First-principles data

Mo(s) formation from MoO2Br2(g) and 3 CH3OH(g) with 3 HCHO(g), 2 HBr(g) and 2 H2O(g) as by-products by ωB97M(2) with measured sublimation enthalpies (remark: the same calculation in ωB97M-V missed its lab check) -> enthalpy of reaction at 298 K 2.95 eV
reaction Ru(PF3)5(g) + 15/2 N2H4(g) → Ru(s) + 15/2 N2(g) + 5 PH3(g) + 15 HF(g) by ωB97M(2) with measured sublimation enthalpies (remark: the same calculation in ωB97M-V missed its lab check) -> enthalpy of reaction at 298 K 2.88 eV